First-principles data

SrCa3Mg (space group No. 221), lithium at the magnesium position, 1 in 6 by DFT (r2SCAN) => cell length a 8.519 Å, average of the 8 shortest interatomic distances from the doping site 3.542 Å, change in average atomic volume 0.093 %
ordered Ta2Ge0.5Si0.5 (space group No. 124) by PET-OMat-S (machine-learned potential) (remark: without LO-TO splitting) => highest Γ-point phonon frequency 418 cm⁻¹
ordered Sn0.3125Ge0.3125Si0.375 (space group No. 8) by N12 => formation energy 0.16 eV atom⁻¹
YbZnPb (space group No. 186), (10-10) facet, 16.3 Å film by r2SCAN+rVV10 => density of states within about 0.2 eV of the Fermi energy 2.302 states/eV per atom
Sn2Si5C2Ge5 (space group P1), neutral Ge-on-Sn antisite (next to 4 Ge), 28-atom cell, from the pure elements by PET-OMAD-S (machine-learned potential) => formation energy E_f -0.49 eV
Mg2Cd2ZnTe5 (space group I-4m2), neutral Te vacancy (next to 4 Cd), 50-atom cell, from the pure elements by SevenNet-l3i5+D3(BJ) (machine-learned potential) => formation energy E_f 2.03 eV
PtTe (space group No. 166), tin at the platinum position, 1 in 14 by rVV10 => substitution energy E_sub 0.70 eV
ZrInAl2 (space group No. 119) by DFT (PBEsol) => min. optical phonon freq. at Γ (imag. as negative) 131.7 cm⁻¹
Pd3Se4 (space group No. 166), neutral selenium-site vacancy (site 2 of 2), 28-atom cell by DFT-LDA => density of states within about 0.4 eV of the Fermi energy 0.399 states/eV per atom
MnGa3 (space group No. 136) by DFT-LDA (remark: doubtful: it includes the strain energy of another functional's geometry) => formation energy -0.19 eV atom⁻¹
SrNi4SbAs2 (space group No. 123), neutral antisite nickel on the arsenic sublattice, 32-atom cell, from the pure elements by DFT (PBEsol) => formation energy E_f 1.74 eV
CrSCl (chromium thiochloride) (space group No. 156) by HISS => total magnetic moment per atom 1.00 μB/atom
NbFeP (space group No. 62) by HISS => theoretical band-gap energy 0.00 eV
MnAu2Ga (space group Fm-3m) by DFT (PBEsol) => min. optical phonon freq. at Γ (imag. as negative) 84.16 cm⁻¹
ordered Cd0.8Hg0.2S0.6Se0.4 (space group No. 160), (010) facet, 4.2 Å film by PET-MAD-S 1.6 (machine-learned potential) => surface energy per unit area 0.31 J/m^2
wurtzite-stannite copper zinc silicon selenide, gold at the copper position, 1 in 8 by PET-OMat-S+D3(BJ) (machine-learned potential) => substitution energy E_sub 0.70 eV
Zr3InN2 (space group P63/mmc), P substituting for N, 1 in 12 by hybrid DFT (HSE06) => density of states within about 0.4 eV of the Fermi energy 0.371 states/eV per atom
Co2NiCu (space group No. 119) by MACE-MPA-0 (machine-learned potential) => min. optical phonon freq. at Γ (imag. as negative) 170.4 cm⁻¹
CsCdBiBr6 (space group No. 149), (11-20) facet, 10.9 Å film by hybrid DFT (HSE06) => theoretical minimum direct energy gap 4.035 eV
FeAl6 (space group Cmcm), Ni substituting for Fe, 1 in 4 by hybrid DFT (HSE06) => substitution energy E_sub -0.86 eV
Na6CdGe2 (space group C2/m), neutral Ge vacancy, 36-atom cell, from the pure elements by hybrid DFT (HSE06) (remark: doubtful: it includes the strain energy of another functional's geometry) => formation energy E_f 1.30 eV
K3In2Br5 (space group No. 139), (110) facet, 6.5 Å film by hybrid DFT (HSE06) => avg. NN distance rNN 3.158 Å, separation of the film's two opposite outermost atomic planes 3.377 Å, shortest nearest-neighbor distance 3.025 Å
Fe3Pt2Pd2Ni3 (space group P4mm) by MS0 => density of states within about 0.4 eV of the Fermi energy 0.693 states/eV per atom, degree of spin polarisation around EF -45.70 %, largest local spin magnetic moment μ_spin 3.150 μ_B
Cu6As2PS7 (space group No. 1), close pair by WC (remark: doubtful: it includes the strain energy of another functional's geometry) => E(pair) − E(isolated defects) -0.046 eV
Ba3CaFe2O9 (space group P-3m1), Cu substituting for Fe, 1 in 6 by hybrid DFT (HSE06) (remark: doubtful) => theoretical widest band gap in the vicinity of the Fermi level 1.073 eV
Y3InO (space group P63/mmc), S substituting for O, 1 in 6 by DFT (r2SCAN) => density of states within about 0.4 eV of the Fermi energy 0.801 states/eV per atom
SrHOBr (space group No. 186), (11-20) facet, 10.4 Å film by hybrid DFT (HSE06) => surface energy per unit area 0.37 J/m^2
PtAu8 (space group No. 139) by EAM (force field) (remark: without LO-TO splitting) => highest Γ-point phonon frequency 114 cm⁻¹
ZrVSnSe6 (space group No. 8), two-dimensional (2D) nanosheet, 1 layer by HSE06+D3(BJ) (remark: doubtful) => degree of spin polarisation around EF 44.61 %
Ag2ZnAsS4 (space group I-4), neutral Ag vacancy (site 1 of 2), 32-atom cell, from the pure elements by DFT-LDA (remark: doubtful: it includes the strain energy of another functional's geometry) => formation energy E_f 0.69 eV
Sc3S4 (space group No. 65) by DFT (r2SCAN) => cell length a 7.412 Å, unit-cell parameter b 10.26 Å, lattice parameter c 3.684 Å
PdPt3Ge2 (space group No. 26), (110) facet, 9.9 Å film by DFT (r2SCAN) => surface energy per unit area 1.29 J/m^2